Task: estimate the OFR2 result for NiAuIn4 [P4/mmm, no. 123].
Answer: DOS within ~0.2 eV of E_F 0.363 states/eV per atom

Q: What does PET-MAD-S 1.6+D3(BJ) (machine-learned potential) give for HgNO2 [P2_1/c, no. 14] (under 3 GPa pressure)?
A: The lowest Γ-point phonon frequency excluding acoustic modes (imaginary reported as negative) is 28.77 cm⁻¹.

Q: What does DFT-PBEsol give for CsZn4BiAs2 [P4/mmm, no. 123] (under 1.5 GPa pressure) (remark: without LO-TO splitting)?
A: The ω_max(Γ) is 215 cm⁻¹.

Q: What does DFT-r2SCAN give for MgS2 [Pnnm, no. 58]?
A: The theoretical lowest direct bandgap is 2.356 eV.

Task: estimate the HSE12s result for CaAuZn2Sn [I4mm, no. 107].
Answer: lowest Γ-point phonon frequency excluding acoustic modes (imaginary reported as negative) 56.89 cm⁻¹

Q: What does DFT-PBEsol give for MgCd2S2Te [P3m1, no. 156] ((0001) plane strained biaxially by +4.5%, remaining dimensions unchanged)?
A: The lowest Γ-point phonon frequency excluding acoustic modes (imaginary reported as negative) is 38.39 cm⁻¹.

Q: What does DFT-PBEsol give for RbGaH [R-3m, no. 166] (with the lattice vectors of KGaH)?
A: The DOS within ~0.2 eV of E_F is 0.044 states/eV per atom.

Q: What does GW (G0W0 from PBEsol) give for YGaAl2N4 [P-42m, no. 111]?
A: The theoretical energy band gap is 2.97 eV.

Q: What does DFT-PBEsol give for cubic AlN [F-43m, no. 216] (uniaxial [111] strain of -0.5%)?
A: The strain energy per atom is 0.351 meV atom⁻¹ and the uniaxial stress (+ tensile, − compressive) is -2.079 GPa.

Q: What does optPBE-vdW give for PtPdSe4 [P-1, no. 2]?
A: The V/N is 21.4 Å^3/atom.

Task: estimate the optB88-vdW result for Sr4N2HBr [R-3m, no. 166].
Answer: CBM effective mass 0.84 mₑ

Q: What does DFT-HSE06 give for ZnRuGa [Cmcm]?
A: The incompressibility is 134 GPa.

Q: What does DFT-HSE06 give for ordered Cd0.5Hg0.5Te [P-4m2, no. 115]?
A: The theoretical energy band gap is 0.68 eV.

Q: What does DFT-HSE06 give for GaAl5SbAs5 [P3m1, no. 156] (-1.5% (0001) biaxial strain)?
A: The theoretical lowest direct bandgap is 1.019 eV, the strain energy per atom is 5.589 meV atom⁻¹ and the average of the two in-plane principal stresses (tension taken as positive) is -2.552 GPa.

Q: What does AM05 give for BaLaCuO4 [I4mm, no. 107]?
A: The theoretical energy band gap is 0.00 eV.

Q: What does DFT-HSE06 give for Li2MnSnSe4 [I-4, no. 82] (+1.5% (001) biaxial strain)?
A: The lattice constant a is 6.059 Å, the lattice parameter c is 11.34 Å, the ρ is 4.017 g/cc, the mean nearest-neighbour (NN) spacing is 2.555 Å, the shortest Mn–X distance (X in the first shell) is 2.561 Å and the longest Mn–neighbour distance in the first coordination sphere is 2.561 Å.
Experiment gives unstrained Li2MnSnSe4 (orthorhombic) a density of 4.126 g/cm³ (X-ray density).